Calculated properties

We ran DFT (PBEsol) on amorphous Ti36Al24N40 (melt-quenched) (remark: a learned potential made the glass) and found that its representative Al-to-nearest-Al distance is 2.66 Å, its typical Al-to-nearest-Ti distance is 2.71 Å, its typical Al-to-nearest-N distance is 1.93 Å, its representative Ti-to-nearest-Ti distance is 2.78 Å, its typical Ti-to-nearest-N distance is 1.98 Å and its representative N-to-nearest-N distance is 2.71 Å.